With r2SCAN, we obtain for a random alloy of Co0.5Ni1.5B in I4/mcm a V/N of 9 Å³ per atom. Calculations on the (0001) face of rhombohedral BiKSe₂ in R3̄m (terminated by a half-occupied layer of K, with Se beneath) with r²SCAN+rVV10 yield a specific surface energy of 0.6 J m-2.